Computed values

With DD-PBE0 on HSE06 geometries, we obtain for Tl on Si's site in diamond cubic Si in Fd-3m (charge 0, spin 1/2, about C3v symmetry, nucleus: Si with 3 Si at 2.32 to 2.35 Å and 1 Tl at 2.53 Å, 4.14 Å from the atom with the most spin, mean of 3 alike) (remark: probably depends on the cell's size; the isotropic part lacks core polarization) an isotropic ²⁹Si hyperfine coupling a of 1.92 MHz and an axial ²⁹Si hyperfine coupling b (A∥ = a + 2b) of -3.13 MHz.